Calculated properties

formula & system & functional & remark & zero-point correction to the activation energy of permeation (from Ar gas) [eV] \\
\hline
additional Ar atom in a-Ti$_{37}$Al$_{27}$C$_{36}$ & mean over cells & DFT-r2SCAN & not checked against measurements; a saddle's energy may be too low, if the glass itself settled; an unconverged hop may be higher; leaves out a cell with no converged saddle; a learned potential made the glass & 0.03 \\
additional Ar atom in a-Ru$_{50}$Ta$_{50}$ & mean over cells & DFT-r2SCAN & not checked against measurements; the chain of hops may not join up in DFT; a learned potential made the glass & 0.03 \\